DFT results

compound & case & method & remark & segregation energy from the film's middle (negative if favorable) [eV per Mg] \\
\hline
freestanding Hf₀.₅Zr₀.₅O₂ membrane with (101) faces and 6 cation layers, derived from the tetragonal P42/nmc polymorph & hkl referred to a 3.6×3.6×5.2 Å cell, Hf/Zr alternating planes, clean surfaces, 1 Mg substituting Hf and 1 O vacancy per 45 Å², dopants in the topmost cation layer & PBEsol on r2SCAN+rVV10 geometries & the same calculation in r2SCAN+rVV10 missed its lab check; the doped film is only metastable; includes the doped film's leaving its phase with the dopants in the middle & -0.181 \\
a free-standing (101) film of 6 cation layers cut from anatase (I41/amd) TiO2 & 2×1 cell, bare, doped with 1 Mg for Ti and 1 O vacancy per 39 Å² cell, dopants in the second cation layer & PBEsol on r2SCAN+rVV10 geometries & the same calculation in r2SCAN+rVV10 missed its lab check & -0.089 \\